Simulation summary

A substitutional Cr impurity at the Hf site in ordered Hf0.5Zr0.5O2 (Pc) (polar orthorhombic phase, Hf and Zr in alternate (001) planes, charge 0, spin 1, about C1 symmetry, nucleus: Cr with 6 O at 1.79 to 2.15 Å, part of the defect and with the most spin) was studied in DD-PBE0 on HSE06 geometries (remark: transition-metal guests' couplings missed their lab check; the orbital term is left out, and may be large), where its ⁵³Cr isotropic hyperfine parameter a equals 28.5 MHz and its chromium-53 anisotropic hyperfine coupling T (A∥ = a_iso + 2T) equals -11.5 MHz.

Within r²SCAN, an O atom (bonded to 2 In and 2 Ga at 1.97 to 2.46 Å) in amorphous multicomponent oxide with In, Ga and Zn cations in a mole ratio of 1:2:1 (melt-quench model no. 7, without defects) (remark: such values missed their lab check; a learned potential made the glass) is found to have a ¹⁷O QCC (C_Q) of -2.00 MHz and a η (EFG) of 0.52.

a single Mo adatom at a type-A step edge (square microfacet) of Ti(0001) was studied in r2SCAN+rVV10 (remark: this method missed its lab check on barriers; the adatom is metastable, as it's lower once it enters or rearranges the surface; it may sink or react before it hops), where its hopping activation energy along the base of the step equals 0.691 eV, its step-descent barrier by hopping, from the upper step edge equals 1.574 eV and its energy barrier for an adatom at the upper step edge to descend by exchange with a step-edge atom equals 0.023 eV.

A substitutional C impurity at the O site adjacent to a substitutional N impurity at the O site in ferroelectric orthorhombic HfO2 (charge +3, at a 3-fold site of O, C1 symmetry, local vibrational mode: the 2nd highest of 2) was studied in r²SCAN (remark: the structure may be metastable in r2SCAN), where its fractional contribution of the defect's nitrogen atom to the kinetic energy of the mode equals 0.46, its fractional contribution of the defect's carbon atom to the kinetic energy of the mode equals 0.34 and its squared amplitude of the normalised mass-weighted eigenvector on one O atom at a distance of 1.45 Å from the defect C equals 0.10.

Within r2SCAN with HSE06 band edges, Nb on Ga's site in CuAu-ordered GaAlAs2 (P-4m2) (an ordered alloy, with the pure elements as reservoirs) (remark: not checked against measurements) is found to have an energy of defect formation with the Fermi level at the gap centre of 1.73 eV and a defect charge state q (EF at midgap) of 0.00 e.

An O atom (bonded to 2 Ga and 1 Zn at 1.81 to 2.02 Å) in amorphous Ga-Zn-O with Ga:Zn = 5:1 (melt-quench model no. 3, without defects) was studied in r²SCAN (remark: such values missed their lab check; a learned potential made the glass), where its ¹⁷O QCC (C_Q) equals 4.06 MHz and its η (EFG) equals 0.81.

FE PbZr0.5Ti0.5O3 (tetragonal, P4mm, (001) orientation) between the Ni-terminated faces of two NiAl(001) electrodes shorted together (16 cation planes thick, ending in (Zr,Ti)O2 below and PbO above, ordered alloy, CsCl-type NiAl strained to fit the film, abrupt single-domain model, at the top electrode) was studied in PBEsol on r2SCAN+rVV10 geometries (remark: the same calculation in r2SCAN+rVV10 missed its lab check; carriers spilled into the film in r2SCAN+rVV10, so barriers and fields reflect a pinned band edge, not the interface; includes any change in the interface's bonding), where its Φn(P away from electrode) − Φn(P toward electrode) equals 0.86 eV.

SiH2I2* → SiHI2* + H* on Si-terminated IrSi(011) (b < a < c) with 5.1 F nm⁻² preadsorbed (surface cell area 1.57 nm²) was studied in RPBE//rev-vdW-DF2 (remark: any barrier to entering the layer is left out; the saddle is mainly another motion than the bond's breaking), where its ETS relative to the gas-phase reactant equals 0.59 eV.

Te on P's site next to a vacancy of Ga in zinc-blende GaP (F-43m) (charge -2, atom: Te with 3 Ga at 2.61 Å, part of the defect) was studied in r²SCAN, where its QTAIM atomic charge of Te in the ground state equals -0.32 e.

SiH2Cl2 adsorbed on silicon-terminated Mo3Si(110) after deposition of 8.9 at./nm² of silicon (surface cell area 1.35 nm²) was studied in r2SCAN+rVV10//rev-vdW-DF2 (remark: the same calculation in rev-vdW-DF2 missed its lab check on clean surfaces), where its energy of adsorption (negative = exothermic) equals -0.44 eV.

Within r2SCAN+rVV10, initially bare diamond(100), with symmetric dimers (2×1), after adsorbing 11.9 HF per nm² (1.01 nm² surface cell) (remark: r2SCAN+rVV10's magnetism here may be an artefact) is found to have a broken backbonds per supercell of 0.

the Ru adatom on single-layer 1T-PtSe2 was studied in r2SCAN+rVV10, where its nearest-neighbour distance to Se at the preferred adsorption site equals 2.33 Å, its vertical adatom height in the most favourable adsorption site, referenced to the clean surface's outermost atom equals 1.05 Å, its Bader charge at the most stable site equals 0.35 e and its magnitude of the adatom's Hirshfeld magnetic moment (spin only) at the lowest-energy site equals 1.48 Bohr magnetons.

An O atom (bonded to 4 In at 2.07 to 2.52 Å) in amorphous In-Zn-O with In:Zn = 2:1 (melt-quench model no. 5, without defects) was studied in HSE06 on r2SCAN geometries (remark: such values missed their lab check; a learned potential made the glass; the sign means little, as η is near 1), where its ¹⁷O QCC (C_Q) equals -3.84 MHz.

Within GGA-PBEsol, Al,H-codoped t-ZrO2 (P42/nmc) with 3.12% Al on the cation sublattice and 1.56% H on the anion sublattice (zero pressure, one Zr31AlO63H SQS) (remark: not checked against measurements) is found to have a computed E_gap (counting any defect levels) of 3.96 eV.

Within RPBE//rev-vdW-DF2, the reaction Rh(cyclo[CCH2CH2CHCHCH2CH2CH])* → Rh* + cyclo[CCH2CH2CHCHCH2CH2CH]* on Rh(211) precovered with 15.0 O per nm² (surface cell area 1.07 nm²) (remark: this method puts whole depositions too far uphill; the surface itself rearranges; the layer rearranges into a higher form than its reference, and a lower one may exist; the search may have missed a lower arrangement of the layer) is found to have a ΔE_rxn (species adsorbed separately) of 0.42 eV.

Within HSE06-D3(BJ)//r2SCAN+rVV10, the etch step (*N)2(*NH)SiF + HF(g) → (*N)2SiF2···*NH2 (HF adding across the Si-N back bond (to *NH)) on amorphous Si3N4 with F and NH surface densities of 4.3 and 4.3 nm⁻², respectively (at the reacting Si, whose initial neighbours F, N, N and N sit at 1.59, 1.69, 1.80 and 1.84 Å, lateral cell area 1.16 nm²) (remark: one patch of a glass that a learned potential made; one site of one small amorphous model; the surface is metastable, as it has a lower form) is found to have a computed E_gap (thin slab, incl. surface states, before reaction) of 4.96 eV, an energy of the highest occupied state of the initial slab, referenced to vacuum of -6.93 eV, a lowest unoccupied orbital energy of the initial slab on the absolute vacuum scale of -1.96 eV and a computed E_gap (thin slab, incl. surface states, TS) of 5.12 eV.

Within RPBE, F diffusion along the Σ17 (530)[001] symmetric tilt grain boundary in bcc Mo (remark: the same calculation in r2SCAN missed its lab check) is found to have an excess energy of F on a substitutional site over the most favorable F configuration there of 0.00 eV and an interstitial F energy relative to the most stable F site there of 0.07 eV.

Within r2SCAN + Landauer transport, interstitial B at the Σ5 (310)[001] symmetric tilt grain boundary in θ-CuAl2 (2.2 solute atoms per nm²) (remark: this method missed its lab check on pure metals' clean boundaries; may include another fault beside the boundary; may not be converged) is found to have a segregation-induced change in GB specific resistance of 0.192 fΩ m², a resistance-area product of 0.694 fΩ m², a mean electron reflectivity of 39.1 % and an area-normalised Landauer conductance, G/A of 0.5630 ×10¹⁵ S/m².

Within LAK on r2SCAN geometries, an O atom (bonded to 2 Ga and 1 Zn; 3.68 Å from the defect) at interstitial H (charge -1; as a hydroxyl; nearest metals Ga at 2.5 Å, Zn at 2.6 Å, Zn at 2.8 Å, Zn at 2.8 Å and Ga at 3.1 Å) in amorphous Ga-Zn-O with Ga:Zn = 1:1 (remark: such values missed their lab check; a learned potential made the glass; metals trap two of the electrons; includes a lasting rearrangement of the glass) is found to have a ¹⁷O QCC (C_Q) of 4.71 MHz.

Within r²SCAN, an In atom (with a share of the trapped electrons; neighbours O at 2.18, 2.21, 2.22 and 2.22 Å; H at 2.14 Å; nearest metal Ga at 2.60 Å; 1.55 Å from the defect) at an O vacancy holding one H (charge -1; as H on metal; the missing O was bonded to 1 In, 2 Ga and 1 Zn; nearest metals In at 1.6 Å, Ga at 2.0 Å, Ga at 2.1 Å, Zn at 2.7 Å and Ga at 3.5 Å) in amorphous multicomponent oxide with In, Ga and Zn cations in a mole ratio of 2:3:1 (remark: not checked against measurements; a learned potential made the glass; it may ionize in a larger cell; metals trap two of the electrons, and in HSE06 such forms are almost never as stable as charge +1; without the cell's charged background, about 0.2 eV higher per unit of positive charge; with the core hole its sign may differ) is found to have an In 1s binding energy shift in the initial-state approximation, relative to the In mean in the pristine film of -0.10 eV and an initial-state In 1s core-level binding energy shift relative to the same atom in the defect-free structure of 0.14 eV.

Si on a lattice site adjacent to a Ge vacancy in Ge (spin-polarized, total moment 1 μB at charge state -1 and 2 μB at charge state -2) was studied in HSE (remark: the spin is unsure; the pair isn't bound at some charges; such values missed their lab check), where its relaxation energy in charge state -1, from the equilibrium geometry of charge state -2 equals 0.05 eV, its SHR in charge state -1, from the geometry of charge state -2 equals 6.3, its ħω_eff, charge state q = -1, along the -1/-2 configuration coordinate equals 8 meV, its relaxation energy in charge state -2, from the equilibrium geometry of charge state -1 equals 0.10 eV, its SHR in charge state -2, from the geometry of charge state -1 equals 12 and its ħω_eff, charge state q = -2, along the -1/-2 configuration coordinate equals 8 meV.

the aqueous Hf(OH)3-OHf(OH)3 + H3PO4 reaction (Hf–O cleavage, HfO2 cluster model) (microsolvated by 3 extra waters, 1 mol/L etchant, metal binds the entering ligand first) was studied in r2SCAN-D4/SMD//B3LYP-D4 (remark: this method missed its lab check; the change with temperature is unreliable; the metal has fewer neighbors than in many solids, so may react far more easily than its film; the metal may hold too few waters; ωB97M-V's barriers on metals are below measured ones; forms with a further bridge, which can be much lower, were left out), where its log10 k (Eyring, per bond, k in s⁻¹, 80 °C, 1 M etchant) equals 5.7.

Within optB88-vdW//rev-vdW-DF2, the reaction Al(CH3)2Cl* → Al(CH3)Cl* + CH3* on Al-terminated RuAl(100) precovered with 3.1 (Cp) per nm² (surface cell area 1.61 nm²) (remark: the same calculation in rev-vdW-DF2 missed its lab check on clean surfaces' barriers; the saddle has no imaginary mode on a rigid slab; any barrier to entering the layer is left out) is found to have an ETS relative to the gas-phase reactant of 0.15 eV.

a Ga vacancy with added 3 H near the interface of amorphous Al2O3 on amorphous InGaZnO4 (2.2 Å into the amorphous InGaZnO4 from interface 1) was studied in r²SCAN (remark: one site in one model; one charge is only metastable; the glass itself may hold the carrier; includes a wider rearrangement of the stack; the same calculation in HSE06 missed its lab check), where its trap energy ET − EV for the +3/+2 transition, with respect to the a-InGaZnO4 valence band equals -0.03 eV.

Within r2SCAN ΔSCF, a substitutional Al impurity at the Ga site adjacent to a substitutional Ge impurity at the Ga site in GaN (charge +1, atom: N with 1 Ge at 1.89 Å, 1 Al at 1.94 Å and 2 Ga at 2.00 Å, 1.9 Å from the defect) (remark: such values missed their lab check) is found to have a N 1s core-level shift relative to the perfect crystal of 0.89 eV, an initial-state contribution to the N 1s core-level shift relative to the perfect crystal of 0.81 eV and a final-state term of the N 1s CLS (referenced to the defect-free bulk) of 0.08 eV.

An ordered monolayer of the phosphonic acid C12H11O3P (R-PO(OH)2 → RPO3H* + ½ H2, R = biphenyl-4-yl) on Co(0001) (clean surface) (molecular coverage 4.76 nm⁻², 2 per periodic cell) was studied in r2SCAN+rVV10 on rev-vdW-DF2 geometries (remark: this kind of calculation missed its lab check; such changes were mostly too negative), where its Φ_coated − Φ_uncoated equals -2.65 eV.

Within PBE0-D3(BJ)//ωB97X-D3(BJ), the gas-phase silylation reaction NiCl2 + SiH2Cl2 → Ni(SiHCl2)Cl + HCl (remark: not checked against measurements; an atom bridges the metal and another atom in the product) is found to have a ΔrH(298 K) of 96.7 kJ/mol.

Within rev-vdW-DF2, the reaction Hf(CH3)2(Cp)* → Hf(CH3)2* + (Cp)* on Si-terminated HfSi(210) (axes b < c < a) (remark: DFT didn't follow the whole path) is found to have a d(Hf–C) at the transition state for the bond being cleaved of 3.40 Å, a TS imaginary mode frequency with a frozen slab (absolute value) of 67 cm-1, a q_Bader(ads) at the TS of -0.41 e and a zero-point energy contribution to the forward activation barrier of -0.10 eV.

An O atom (in C5H7O2; bonded to C, and to Y of the surface; accepting an H bond from O) of reacted acetylacetone (enol) (split into C5H7O2 (on Y) and H (on O)) on hydroxylated bixbyite Y2O3(111), with 3.1 bridging OH per nm² (coverage 0.52 per nm²) was studied in r2SCAN ΔSCF on r2SCAN+rVV10 geometries (remark: its lab check passed, but had no case like this; other products may be lower), where its O 1s binding energy (referenced to the vacuum level of the adsorbate-free surface, calibrated to one measured line) equals 535.73 eV, its ΔEB(O 1s) relative to the substrate line equals 2.84 eV, its O 1s core-level shift excluding final-state screening, relative to the same line of the substrate equals 1.98 eV and its ΔBE_final(O 1s) vs. substrate peak equals 0.86 eV.

The band of the Al-O stretch of O bonded to Al and two Zn (one mode per cell) at the reacting site after the step AlMe2* → AlMe* + Me* (earlier: AlMe3 monomer dissociates at its bond to Me) on clean a-InGaZnO4 (cell area 1.2 nm²) was studied in GGA-PBEsol (remark: such values missed their lab check in r2SCAN+rVV10; one small patch, and a learned potential made the glass; the product may have lower forms), where its harm. freq. equals 819 cm-1.

Within r2SCAN+rVV10, Ar/SiO2 (one atom on a pristine free-standing hexagonal bilayer) (at the bottom of its well within the hole) is found to have an opening enlargement, mean lateral displacement of the nearest O atoms away from the guest of 0.01 Å and an opening enlargement, mean lateral displacement of the nearest Si atoms away from the guest of 0.01 Å.

An ordered monolayer of the aminosilane C15H36N2Si (O-H* + R-SiMe2(NMe2) → O-SiMe2R* + HNMe2, R = 11-aminoundecyl) on SiO2(0001) (α-quartz, 9.7 geminal SiOH/nm²) (molecular coverage 2.44 nm⁻², 2 per periodic cell) was studied in BEEF-vdW on rev-vdW-DF2 geometries (remark: not checked against measurements), where its energy change per molecule on reaction of the gas with the uncoated surface (negative if energy is released) equals -1.18 eV.